PBEsol, at the excited state's structure run on Ca₂(PF₆)₂ClF (P1̄, No. 2), site: Ca2 finished: Ce³⁺ 5d level depth below the CBM = 1.60 eV